DFT results

| formula | theory | remark | d(Ti–Cl) at the transition state for the bond being cleaved [Å] | transition-state Cl–Al distance for the bond being formed [Å] | imaginary frequency of the transition state (magnitude, rigid slab) [cm-1] | Q_ads^TS (Bader, net) [e] | ΔZPE‡ (forward) [eV] |
|---|---|---|---|---|---|---|---|
| step CpTiCl3 + AlCl₃ -> CpTiCl2 + AlCl₄ (all species adsorbed) on Al-terminated gamma-TiAl(110) | rev-vdW-DF2 | DFT didn't follow the whole path; further bonds break past the saddle | 3.17 | 2.77 | 104 | -2.69 | 0.00 |